Computed values

With WC, we obtain for BaPbCl6 (R-3m) (remark: doubtful: it includes the strain energy of another functional's geometry) an enthalpy of formation of -1.38 eV per atom.
Calculations on rhombohedral barium zinc fluoride (R-3m, no. 166) with PBE yield a theoretical minimum direct energy gap of 4.465 eV.